Simulation summary

| Crystal | Space group | Case | Theory | Remark | Result |
|---|---|---|---|---|---|
| orthorhombic Cs₃Rb₃ZnHg₂Te₃ | Imm2, no. 44 | - | GGA-PBEsol | - | ε∞ (isotropic average) 6.646; directionally averaged long-wavelength refractive index 2.578 |
| monoclinic Ra₃Sr₃S₅O | Cm, no. 8 | - | r²SCAN | - | ε∞ (isotropic average) 4.318; directionally averaged long-wavelength refractive index 2.078 |
| BaWS4 | I41/a | - | r²SCAN | - | ε∞ (isotropic average) 5.138; directionally averaged long-wavelength refractive index 2.267 |
| monoclinic SbSO₃F | P2₁/m, no. 11 | - | r²SCAN | - | ε∞ (isotropic average) 3.186; directionally averaged long-wavelength refractive index 1.785 |
| hexagonal Ca₃NSb | P6₃/mmc, no. 194 | - | GGA-PBEsol | doubtful | ε∞ (isotropic average) 10.00; directionally averaged long-wavelength refractive index 3.163 |
| tetragonal Cs₂HfCl₄Br₂ | I4/mmm, no. 139 | - | GGA-PBEsol | - | ε∞ (isotropic average) 3.161; directionally averaged long-wavelength refractive index 1.778; optical anisotropy Δn (ne − no) 0.035 |
| rhombohedral NaAcSeTe | R3m, no. 160 | - | r²SCAN+D3(BJ) | - | ε∞ (isotropic average) 5.448; directionally averaged long-wavelength refractive index 2.334; optical anisotropy Δn (ne − no) -0.215 |
| tetragonal ordered CsAgSe₀.₅Te₀.₅ | P4mm, no. 99 | - | DFT-LDA | doubtful | ε∞ (isotropic average) 7.368; directionally averaged long-wavelength refractive index 2.714 |
| hexagonal LaCuO₂ | P6₃/mmc, no. 194 | - | EV93 | - | ε∞ (isotropic average) 4.651; directionally averaged long-wavelength refractive index 2.157; optical anisotropy Δn (ne − no) -0.112 |
| tetragonal HgSc₂Se₄ | P4̄2m, no. 111 | - | GGA-PBEsol | doubtful | ε∞ (isotropic average) 7.700; directionally averaged long-wavelength refractive index 2.775 |
| monoclinic ordered Ba₀.₅Sr₁.₅MgAs₂ | Cm, no. 8 | - | GGA-PBEsol | doubtful | ε∞ (isotropic average) 9.122; directionally averaged long-wavelength refractive index 3.020 |
| TlGaCl5F | P1 | - | r²SCAN | - | ε∞ (isotropic average) 4.421; directionally averaged long-wavelength refractive index 2.103 |
| tetragonal CsRbCaCl₂Br₂ | I4mm, no. 107 | - | DFT-LDA | - | ε∞ (isotropic average) 2.762; directionally averaged long-wavelength refractive index 1.662; optical anisotropy Δn (ne − no) 0.013 |
| AgRhS2 | P-3m1 | - | r²SCAN | doubtful | ε∞ (isotropic average) 19.85; directionally averaged long-wavelength refractive index 4.455 |
| trigonal MgZn₅Se₆ | P3m1, no. 156 | on the lattice of MgZn5S6 | GGA-PBEsol | - | ε∞ (isotropic average) 6.759; directionally averaged long-wavelength refractive index 2.600; optical anisotropy Δn (ne − no) -0.018 |
| rhombohedral CsIF₆ | R3̄m, no. 166 | - | EV93 | - | ε∞ (isotropic average) 2.271; directionally averaged long-wavelength refractive index 1.507; optical anisotropy Δn (ne − no) 0.023 |
| Al2S2Se | I41md | - | r²SCAN | - | ε∞ (isotropic average) 4.316; directionally averaged long-wavelength refractive index 2.078; optical anisotropy Δn (ne − no) -0.043 |
| tetragonal Rb₂SnCl₄Br₂ | I4/mmm, no. 139 | - | GGA-PBEsol | - | ε∞ (isotropic average) 3.159; directionally averaged long-wavelength refractive index 1.777 |
| Al3GaS2Se4 | Cm | - | GGA-PBEsol | - | ε∞ (isotropic average) 5.113; directionally averaged long-wavelength refractive index 2.261 |
| orthorhombic Li₂MgBr₄ | Cmmm, no. 65 | - | r²SCAN | - | ε∞ (isotropic average) 3.147; directionally averaged long-wavelength refractive index 1.774 |
| hexagonal LaTlO₃ | P6₃/mmc, no. 194 | - | GAM | - | ε∞ (isotropic average) 5.248; directionally averaged long-wavelength refractive index 2.291; optical anisotropy Δn (ne − no) -0.007 |
| orthorhombic ordered Al₀.₇₅Ga₀.₂₅P₀.₅As₀.₅ | Amm2, no. 38 | -1.6% uniaxial strain along [100] | GGA-PBEsol | doubtful | ε∞ (isotropic average) 9.577; directionally averaged long-wavelength refractive index 3.095 |
| orthorhombic ordered In₀.₂₅Ga₀.₇₅P | Pmm2, no. 25 | - | r²SCAN+D4 | - | ε∞ (isotropic average) 9.450; directionally averaged long-wavelength refractive index 3.074 |
| monoclinic BaSrBiTaO₆ | Cm, no. 8 | - | r²SCAN+D3(BJ) | - | ε∞ (isotropic average) 5.035; directionally averaged long-wavelength refractive index 2.244 |
| monoclinic K₂LaBiSe₄ | P2/m, no. 10 | - | GGA-PBEsol | - | ε∞ (isotropic average) 6.896; directionally averaged long-wavelength refractive index 2.626 |
| BaNb2O6 | C2/m | - | r²SCAN | - | ε∞ (isotropic average) 3.891; directionally averaged long-wavelength refractive index 1.972 |
| monoclinic ordered Zn₀.₅Cd₁.₅As₂O₇ | C2, no. 5 | - | GGA-PBEsol | - | ε∞ (isotropic average) 3.900; directionally averaged long-wavelength refractive index 1.975 |
| monoclinic ordered Ba₀.₅Sr₁.₅MgSb₂ | Cm, no. 8 | - | GGA-PBEsol | doubtful | ε∞ (isotropic average) 10.11; directionally averaged long-wavelength refractive index 3.180 |
| Li4HfPtO6 | C2 | - | r²SCAN+D3(BJ)-ATM | - | ε∞ (isotropic average) 4.334; directionally averaged long-wavelength refractive index 2.082 |
| tetragonal GeSi₆C₇ | I4̄m2, no. 119 | - | GGA-PBEsol | doubtful | ε∞ (isotropic average) 7.195; isotropic average of the lattice thermal conductivity tensor at room temperature 206.8 W/mK; lattice thermal conductivity perpendicular to the c axis at room temperature 257.1 W/mK; isotropic average of the lattice thermal conductivity tensor at room temperature in the absence of isotopic disorder 257.4 W/mK; directionally averaged long-wavelength refractive index 2.682 |
| monoclinic Rb₂HOCl | P2₁/m, no. 11 | - | DFT-LDA | - | ε∞ (isotropic average) 2.492; directionally averaged long-wavelength refractive index 1.579 |
| monoclinic ordered Mg₀.₄Cd₀.₂Hg₀.₂Zn₀.₂Te | Cm, no. 8 | - | GGA-PBEsol | doubtful | ε∞ (isotropic average) 8.234; directionally averaged long-wavelength refractive index 2.869 |